compound; symmetry; functional; remark; formation energy [eV/atom]
AlAg3; Pm-3m, #221; HSE06; doubtful: it includes the strain energy of another functional's geometry; -0.04